Simulation summary

r2SCAN run on NaAgAl2F8 (space group No. 38) finished: shear modulus = 36 GPa, Young's modulus = 93 GPa
r²SCAN+rVV10 run on Cd3AsI2Br (space group No. 6) finished: shear modulus = 7 GPa, Young's modulus = 19 GPa
r2SCAN run on Li31Zr16N31 (space group No. 156) finished: shear modulus = 114 GPa, Young's modulus = 267 GPa
r2SCAN run on KSr2HfTi2ON5 (space group No. 129) finished: shear modulus = 46 GPa, Young's modulus = 121 GPa
r²SCAN+U run on MnTi23O48 (space group No. 8) finished: shear modulus = 67 GPa, Young's modulus = 181 GPa
r2SCAN run on ZrMoO5 (space group No. 15) finished: shear modulus = 29 GPa, Young's modulus = 69 GPa
r²SCAN+rVV10 run on LiAgCdSiS4 (space group No. 82) finished: shear modulus = 18 GPa, Young's modulus = 48 GPa
r2SCAN run on ordered AgGa1.5Al0.5O4H (space group No. 6) finished: shear modulus = 53 GPa, Young's modulus = 141 GPa
r2SCAN run on Zr2VCo2IrGeBi2 (space group No. 44) finished: shear modulus = 68 GPa, Young's modulus = 176 GPa
r2SCAN run on Cu2B2O3I2 (space group No. 5) finished: shear modulus = 14 GPa, Young's modulus = 34 GPa
r²SCAN+U run on Ni15InAlSi7O32 (space group No. 8) finished: shear modulus = 100 GPa, Young's modulus = 259 GPa
r2SCAN run on PbZn2O4 (space group Cmmm) finished: shear modulus = 49 GPa, Young's modulus = 133 GPa